DFT results

TiPt2S5Se in P3m1 by rVV10 -> elastic tensor component C33 34.86 GPa, elastic tensor component C44 18.71 GPa, polycrystalline Poisson's ratio ν (Hill average) 0.242
HfZr2STe5 in Cm, atomically thin sheet, 2-layer slab by optB88-vdW -> computed band gap 0.00 eV